| crystal | system | functional | additional inter-reactant Rh–C bond distance [Å] | Mayer bond order (MBO) of the additional Rh–C bond linking the reactants | additional inter-reactant Rh–H bond distance [Å] | Mayer bond order (MBO) of the additional Rh–H bond linking the reactants | additional inter-reactant Cl–Zn bond distance [Å] | Mayer bond order (MBO) of the additional Cl–Zn bond linking the reactants |
|---|---|---|---|---|---|---|---|---|
| post-reactive complex for RhCl3 + Zn(C2H5)2 → Rh(C2H5)Cl2 + Zn(C2H5)Cl (ligand exchange, gas phase) | in the singlet electronic state | ωB97X-D3(BJ) | 2.25 | 0.31 | 1.76 | 0.34 | 2.30 | 0.53 |